Q: What does BEEF-vdW give for TaNb$_5$Co$_4$Cu$_2$ (I4/mmm, no. 139) (remark: doubtful: it includes the strain energy of another functional's geometry)?
A: The enthalpy of mixing ΔH$_{mix}$ from the P4/mmm end members Ta$_3$Co$_2$Cu and Nb$_3$Co$_2$Cu is -4.392 meV/atom.